HISS gives H interstitial defect in the vicinity of the monoclinic HfO2(001)/a-SiO2 interface (1.6 Å from interface 1 in a-SiO2, bonded to 1 O for q = +1 and to 1 Si for q = -1) (remark: one site in one model; shallow levels aren't counted; includes a wider rearrangement of the stack) a stable charge with the Fermi level at the VBM of monoclinic HfO2 of 1 e and a stable charge with the Fermi level at the CBM of monoclinic HfO2 of -1 e.